Computed values

| Crystal | Space group | Theory | Remark | Formation energy [eV/atom] |
|---|---|---|---|---|
| V2MoSe2Te4 | P3m1, No. 156 | vdW-DF-C09 | doubtful: it includes the strain energy of another functional's geometry | -0.4 |
| CdHg2Zn3Se6 | Pmm2, No. 25 | HSE06 | - | -0.6 |
| SrMg2AlGe | I4mm, No. 107 | r2SCAN | - | -0.4 |
| La2Zn5In3 | P-4m2 | r2SCAN+SOC | - | -0.4 |